bare Pt(111), reaction MoCp2H2 → MoH2(C5H5)* + C5H5* (MoCp2H2 = bis(cyclopentadienyl)dihydridomolybdenum), 1.07 nm² cell by rev-vdW-DF2//r2SCAN+rVV10 (remark: r2SCAN+rVV10 missed its lab check on barriers; a higher saddle may lie on the way; its electronic state is in doubt; the path was followed in a higher electronic state) → ETS − E(separated reactants) -2.44 eV
interstitial Cl in amorphous InGaZnO4 (cooled at 270 K/ps), mean over sites, Fermi level at the conduction band minimum, against ½Cl2 by DD-PBE0 (remark: a learned potential made the glass; not checked against measurements) → formation energy of the defect in the -1 charge state -1.52 eV
a-Ga2O3, 72 Ga atoms, quenched sample no. 4, free of defects by r2SCAN meta-GGA (remark: not checked against measurements; a learned potential made the glass) → σ of the initial-state Ga 1s CLS over atoms 0.23 eV, most negative initial-state Ga 1s XPS chemical shift from the mean binding energy -0.51 eV, max. initial-state Ga 1s BE shift (vs. the mean of these Ga atoms) 0.54 eV
cubic BAs [F-43m], substitutional cobalt impurity at the boron site (Co_B), net magnetization 2 μB (q = 0), 3 μB (q = -1) by r2SCAN meta-GGA (remark: such energies were too low in their lab check) → vertical optical emission energy, conduction band to defect, charge 0 before capture 0.93 eV, vertical absorption energy for exciting an electron from the defect at charge -1 to the conduction band 1.07 eV, Eem for hole capture at q = -1 (vertical, if radiative) 0.31 eV, vertical optical transition energy for hole ionization at q = 0 0.45 eV
amorphous SiO2 surface bearing 4.1 OH groups per nm², reaction PhSH → SPh* + H* (by S-H scission, opening one of the surface's Si-O bonds; PhSH = benzenethiol), lateral cell area: 1.45 nm² by r2SCAN+rVV10 (remark: one patch of a glass that a learned potential made; the slab has a lower form) → H–O bond length of the newly formed bond in the product 0.97 angstrom, S–Si bond length of the newly formed bond in the product 2.18 angstrom
surface reaction CH2CHCH2* → CH2CCH2* + H* on the Si-terminated IrSi(011) surface (axes b < a < c) by harmonic transition-state theory on r2SCAN+rVV10//rev-vdW-DF2 (remark: the same calculation in rev-vdW-DF2 missed its lab check on barriers) → log10 kf(200 °C) in s⁻¹ 0.5, log10 kf(300 °C) in s⁻¹ 2.7, log10 kf(400 °C) in s⁻¹ 4.3, log10 of the backward rate constant in site⁻¹ s⁻¹ at 300 °C and unit coverages 5.5
hydrolysis of the Si–H bond of SiH2F-H in water, +3 explicit H2O, pure H2O, associative by PBE0-D3(BJ)/SMD//B3LYP-D4 (remark: this method missed its lab check; in ωB97M-V/SMD it lies below a neighboring minimum, so is no barrier from that side) → free energy of the second transition state (2 hydrogen transfers) with respect to the isolated reactants at 25 °C 50.9 kJ mol⁻¹
gaseous AlH3(AsH3), name: (arsine)trihydridoaluminium by r2SCAN-D4//ωB97X-D3(BJ) (remark: not checked against measurements) → vertical ionization energy 9.93 eV, adiabatic IE 8.92 eV, adiabatic electron affinity (anion is a weakly bound complex of fragments) 0.76 eV, vertical photodetachment energy of the anion (loosely associated fragments) 2.86 eV
HfO2 on In-terminated InAs(001), Hf atom (bonded to 5 O at 2.00 to 2.11 Å and 1 H at 2.13 Å; 1.9 Å into the amorphous HfO2 from the interface) in a stack by PBEsol ΔSCF on HSE06 geometries (remark: atoms' shifts narrowly missed their lab check; one small model of the interface; the frozen core made Hf's shifts 21% too large in test molecules) → Hf 4f XPS peak shift towards higher binding energy from the average position inside the amorphous HfO2 -0.39 eV, initial-state shift ΔEB of the Hf 4f level relative to its mean in the interior of the amorphous HfO2 -0.27 eV, final-state (relaxation) component of the Hf 4f chemical shift referenced to the mean peak position inside the amorphous HfO2 -0.12 eV
Rh(CH3C(O)CHC(CH2)O)(C2H4)2 adsorbed on Rh(111) precovered with 23.5 B per nm², 1.57 nm² cell by optB88-vdW//rev-vdW-DF2 (remark: the same calculation in rev-vdW-DF2 missed its lab check on clean surfaces; the surface itself rearranges; the layer rearranges into a lower form than its reference; the search may have missed a lower arrangement of the layer) → formation energy taking Rh(s), CH4(g), H2O(g) and H2(g) as the reference states 6.34 eV
zinc-blende AlSb by PBEsol (partly with r2SCAN force constants) + Boltzmann transport (3- and 4-phonon and isotope scattering) (remark: only informally compared with measurements) → phonon thermal conductivity kph at 300 K for a Casimir length of 20 nm 5.00 W/m·K, phonon thermal conductivity kph at 300 K for a Casimir length of 100 nm 12.1 W/m·K, phonon thermal conductivity kph at 300 K for a Casimir length of 1000 nm 25.8 W/m·K
Al(CH3)Cl2/W(110) adsorption system by optB88-vdW//rev-vdW-DF2 (remark: the same calculation in rev-vdW-DF2 missed its lab check; some starts fell apart, so it may be short-lived) → adsorption energy E_ads (negative = bound) -2.36 eV, formation energy taking Al(s), CH4(g), HCl(g) and H2(g) as the reference states -4.14 eV
regular Ga–O bond near the interface between amorphous InGaZn4O7 and amorphous Al2O3 on top of it, 0.3 Å into the amorphous InGaZn4O7 from interface 1, total charge 0, reaction: Ga-O + H2 → Ga-H + H-O by RPBE (remark: one path at one site in one model; an end point may not be fully relaxed; the products have a lower arrangement; not checked against measurements) → reverse activation energy 0.33 eV, reaction energy (negative = exothermic) 0.49 eV
a-HfF4, ligand transfer F* + Si(CH3)4 → CH3* + SiF(CH3)3, which hands CH3 to a top Hf atom (originally bonded to 6 F), lateral cell area of 1.39 nm² by transition-state theory on rev-vdW-DF2//r2SCAN+rVV10 (remark: r2SCAN+rVV10 missed its lab check on barriers; one site of one small amorphous model; the barrier may be largely the molecule's release from another site) → common logarithm of the elementary-step rate constant in s⁻¹ at 150 °C, referenced to the adsorbed state -4.3, common logarithm of the elementary-step rate constant in s⁻¹ at 250 °C, referenced to the adsorbed state -1.3, common logarithm of the elementary-step rate constant in s⁻¹ at 350 °C, referenced to the adsorbed state 0.7
La2Cu2In [P4/mbm], DFT-r2SCAN optimised crystal structure by DFT (PBEsol) → average Fermi velocity 3.76 ×10⁵ m/s
NbSi2 [P6222], hop of a host Si atom into an adjacent Si vacancy, jump vector (0.32, 0.63, 0) in fractional coordinates, jump length 2.64 Å by LAK + a wind-force scattering model (remark: the same calculation in r2SCAN missed its lab check; the calculated sign isn't robust; its sign is often wrong in transition metals) → electromigration wind-force coefficient K, Z*_wind × ρ, with j parallel to the jump vector (negative = force in the direction of electron flow) 17 μΩ-cm
zinc-blende AlAs [F-43m], substitutional nitrogen impurity at the arsenic site (N_As), neutral defects at 1e20 cm⁻³ by r2SCAN + T-matrix and Boltzmann transport (remark: this method missed its lab check) → κL (300 K, defect mass perturbation only) 59.2 W/m·K, phonon thermal conductivity at 300 K with defect-induced force-constant changes but no mass difference 56.5 W/m·K
the Ru vacancy on Al/Ru-terminated Os2Al3-type Ru2Al3(110), ideal cut by r2SCAN meta-GGA (remark: this method missed its lab check on pure metals' adatoms; a lower path may exist; uses lower magnetic states in which it wasn't relaxed; this ideal face wouldn't be stable in equilibrium) → migration barrier perpendicular to [-110] 2.78 eV, activation energy for diffusion perpendicular to [-110] (formation + migration), stoichiometric crystal at 300 °C 3.25 eV
a-InGaZnO (In:Ga:Zn = 4:1:1), In atom (neighbours O at 2.05, 2.06, 2.06 and 2.32 Å; H at 2.35 Å; nearest metal Ga at 3.15 Å; 2.35 Å from the defect) at an O vacancy holding one H (charge 0; as H on metal; the missing O was bonded to 3 In and 1 Ga; nearest metals In at 2.1 Å, In at 2.4 Å, Ga at 2.6 Å, In at 3.0 Å and In at 3.0 Å) by LAK on r2SCAN geometries (remark: a learned potential made the glass; this form is never the stable one in HSE06) → s-projected atomic spin population (PAW sphere) 0.008 electrons, l = 1 projected spin population in the atom's PAW augmentation sphere 0.028 electrons, local d spin magnetization in the PAW sphere 0.014 electrons
LiNi2P2 [I4/mmm], r2SCAN structure by r2SCAN + Boltzmann transport with a constant relaxation time (remark: this method missed its lab check on Hall coefficients for a constant mean free path; a component's sign depends on the scattering that is assumed) → ordinary low-field Hall coefficient RH for B ∥ a at 295 K (negative for electrons) -1.50 ×10⁻¹⁰ m³/C, normal Hall coefficient at 295 K in a weak magnetic field parallel to c (negative for n-type conduction) -0.107 ×10⁻¹⁰ m³/C, ordinary Hall effect (OHE) coefficient averaged over orientations at 295 K (weak field, negative for electrons) -1.04 ×10⁻¹⁰ m³/C
amorphous indium gallium zinc oxide (In:Ga:Zn = 1:3:6 in atomic ratio) with interstitial hydrogen, structure 1, 154 atoms per cell, EF = EC, μ = ½E(H2) by HISS (remark: a learned potential made the glass; the activation energy is too high, to judge by measurements) → formation plus migration energy for long-range diffusion, from the lowest-energy site, charge state +1 0.78 eV
TiPt8 [I4/mmm] by TASK (remark: not checked against measurements) → ballistic conductance per unit area across the (001) plane 1.02 ×10¹⁵ S/m², ballistic conductance per unit area across the (100) plane 0.948 ×10¹⁵ S/m², ballistic conductance per unit area across the (110) plane 0.938 ×10¹⁵ S/m², ballistic conductance per unit area across the (101) plane 1.02 ×10¹⁵ S/m², ballistic conductance per unit area across the (111) plane 1.02 ×10¹⁵ S/m², direction-averaged specific Sharvin conductance 0.984 ×10¹⁵ S/m²
product complex of the gas-phase abstraction TiCpCl3 + CH3 → TiCpCl2 + CH3Cl, S = 1/2 by ωB97M-V//ωB97X-D3(BJ) (remark: not checked against measurements) → H(298 K) − ΣH(free reactants, 298 K) -68.4 kJ mol⁻¹
beta-Si3N4 [P63/m], substitutional iridium impurity at the silicon site (Ir_Si), charge +1, atom: Si with 4 N at 1.70 to 1.76 Å, 2.9 Å from the defect by PBEsol ΔSCF on r2SCAN geometries (remark: such values missed their lab check; the frozen core may make Si's shifts 10 to 20% too large) → Si 2p core-level shift (CLS) referenced to the ideal bulk crystal 0.65 eV
amorphous In-Ga-Zn oxide (In:Ga:Zn = 4:2:3), In atom (bonded to 4 O; to 5 O without the defect; 3.82 Å from the defect) at an O vacancy holding one H (charge -1; as H on metal; the missing O was bonded to 1 In, 1 Ga and 2 Zn; nearest metals Ga at 1.7 Å, Zn at 2.1 Å, In at 2.5 Å, Zn at 2.9 Å and Zn at 3.5 Å) by LAK on r2SCAN geometries (remark: such values missed their lab check, which had only other elements; a learned potential made the glass; it may ionize in a larger cell; metals trap two of the electrons, and in HSE06 such forms are almost never as stable as charge +1) → C_Q(¹¹⁵In) 256 MHz
bare m-HfO2(-111) surface, reaction Hf(acnac)* + Hacnac(g) → Hf(acnac)2* + H* (on O) (acnac = 4-iminopent-2-en-2-olate) at a top Hf atom (originally bonded to 6 O), lateral cell area of 1.31 nm² by rev-vdW-DF2//r2SCAN+rVV10 (remark: not checked against measurements; a state may be metastable) → energy of reaction for ligand uptake -1.34 eV
a-InGaZnO (In:Ga:Zn = 2:1:3), O atom (bonded to 1 In, 1 Ga and 2 Zn at 1.86 to 2.20 Å) (the higher in coupling of 2 such), quenched sample no. 2, free of defects by r2SCAN meta-GGA (remark: such values missed their lab check; a learned potential made the glass) → nuclear quadrupole coupling constant C_Q of ¹⁷O 2.60 MHz, quadrupole asymmetry parameter η 0.77
amorphous In-Ga-Zn oxide (In:Ga:Zn = 2:3:1), O atom (bonded to 2 In, 1 Ga and 1 Zn; 3.99 Å from the defect) at interstitial H (charge -1; as H on metal; nearest metals Ga at 1.8 Å, In at 2.0 Å, Ga at 2.8 Å, Ga at 3.0 Å and Ga at 3.2 Å) by r2SCAN meta-GGA (remark: not checked against measurements; a learned potential made the glass; usually not the lowest form at this charge; without the cell's charged background, about 0.2 eV higher per unit of positive charge; with the core hole its sign may differ) → initial-state O 1s binding energy relative to the average for oxygen in the defect-free film -0.18 eV, ΔEB(O 1s, initial state) with respect to the same site in the defect-free cell -0.32 eV
adsorbate-free Ge(100) with buckled Ge-Ge dimers in a p(2×2) arrangement, Cl atom (in BCl2; bonded to B; one of 2 alike) of reacted BCl3 (split into BCl2 (on Ge) and Cl (on Ge)), areal coverage of 0.78 per square nanometer by r2SCAN on r2SCAN+rVV10 geometries (remark: other products may be lower; less sure, as electrons probably drifted into a level that the hole pulls down) → QTAIM charge of Cl in the presence of the core hole, including the hole's charge 0.01 e, number of electrons gained by the adsorbate on core-hole formation from Bader analysis, which overestimates the charge transfer 0.43
a-GaZnO (Ga:Zn = 1:2), Zn atom (bonded to 4 O; 3.54 Å from the defect) at an O vacancy (charge +2; the missing O was bonded to 2 Ga and 2 Zn; nearest metals Ga at 2.1 Å, Zn at 2.4 Å, Zn at 2.8 Å, Ga at 3.0 Å and Zn at 3.4 Å) by LAK on r2SCAN geometries (remark: such values missed their lab check; a learned potential made the glass; includes a lasting rearrangement of the glass) → ⁶⁷Zn quadrupolar coupling constant C_Q 28.9 MHz
bare AlN(10-10) slab, recoil ejection of Al from the surface, PKA: Al with 3 Al–N bonds to the surface, depth from topmost atom: 0.21 Å, E_PKA = 13.92 eV, direction: outward normal, cell: 0.93 nm², temperature: 0 K, one trajectory by r2SCAN molecular dynamics → max. Al restoring force 5.96 eV/Å, height gained by the aluminum atom at the force maximum 0.81 angstrom, exit angle relative to the surface normal as the aluminum breaks free 29 degrees, in-plane kinetic energy of Al on leaving the surface 0.32 eV, total kinetic energy of the slab atoms at the moment the Al comes clear 1.01 eV, maximum slab-atom displacement d_max as the Al clears the surface 0.36 angstrom
L12 Al3Sc by LAK (remark: not checked against measurements) → ρλ at constant λ 13.2 ×10⁻¹⁶ Ω m²